## Ga8P3As5 (space group Cm), neutral As vacancy (site 5 of 5), 32-atom cell, from the pure elements
r2SCAN+D3(BJ) results
remark: doubtful: it includes the strain energy of another functional's geometry
ΔEf: 3.56 eV